Calculations on NbTi$_{2}$O$_{6}$ [No. 149] with r²SCAN (remark: doubtful: the cells may be in different spin or electronic states, so their differences needn't come from the stated change) yield a volume of 10.7 Å³ per atom.